compound & system & method & remark & number of free electrons per dopant \\
\hline
silicon-doped γ-InSe, R3m, with Si substituting for 3.12% of the In atoms (5.3×10²⁰ /cm³) & bulk van der Waals crystal, ordered neutral dopants on the site next to 3 Se and 1 In in the layer's upper half along z, lattice fixed at undoped-host r2SCAN+rVV10 values, 3m site, without spin-orbit coupling & r²SCAN on r²SCAN+rVV10 geometries & not checked against measurements; another form is close in energy, and other methods may prefer it & 1 \\
In-site-doped In2O3 (Ia-3) with [Se]/([Se] + [In]) = 3.12% (9.5×10²⁰ cm⁻³) & periodic neutral impurity centers of point group 1, first coordination shell of 6 O, pristine r2SCAN lattice vectors, non-SOC calculation & r²SCAN & not checked against measurements; another form is close in energy, and other methods may prefer it; one dopant per cell can't show mixed charge states & 1 \\
Zn2SnO4 (P4122) with Sb replacing 25% of the Sn atoms, i.e. 3.1×10²¹ Sb atoms per cm³ & periodic neutral impurities, r2SCAN lattice of the undoped host, spin-orbit coupling neglected & LAK on r²SCAN geometries & not checked against measurements & 1 \\
InGaZnO4 (R3m) with V on 11.1% of the Zn sites (1.4×10²¹ cm⁻³) & crystal with Ga and Zn in separate layers, periodic array of neutral dopants, at the undoped r2SCAN lattice, no spin-orbit coupling & LAK on r²SCAN geometries & not checked against measurements; one dopant per cell can't show mixed charge states & 1 \\
hexagonal GaN (P63mc) with Hf substituting for 2.78% of the Ga atoms (1.2×10²¹ cm⁻³) & periodic neutral impurities, r2SCAN lattice of the undoped host, spin-orbit coupling neglected & TASK on r²SCAN geometries & not checked against measurements & 1 \\
α-phase Ga2O3 (space group R-3c) with 2.08% of the O atoms replaced by Cl (1.3×10²¹ cm⁻³) & periodic neutral impurities, r2SCAN lattice of the undoped host, spin-orbit coupling neglected & r²SCAN & not checked against measurements & 1 \\
silicon-doped InAlP2 (P-4m2) containing 6.8×10²⁰ cm⁻³ of substitutional Si_In (6.25% of that sublattice) & neutral dopants arranged periodically in an ordered alloy, fixed undoped r2SCAN cell, without spin-orbit interaction & TASK on r²SCAN geometries & not checked against measurements & 1 \\
bromine-doped 2H-WSe2 (P63/mmc) at a doping level of 6.7×10²⁰ atoms/cm³ (2.08% Se-site substitution) & layered bulk, neutral dopants in a periodic supercell, undoped r2SCAN+rVV10 lattice parameters, without SOC & LAK on r²SCAN+rVV10 geometries & not checked against measurements; one dopant per cell can't show mixed charge states & 1 \\
ZnO (space group P63mc) with 1.39% Mo occupancy of the Zn sites (5.9×10²⁰ Mo atoms per cm³) & neutral impurities periodically arranged on sites of 3m symmetry, undoped crystal's r2SCAN cell dimensions, no spin-orbit interaction & TASK on r²SCAN geometries & not checked against measurements; one dopant per cell can't show mixed charge states & 2 \\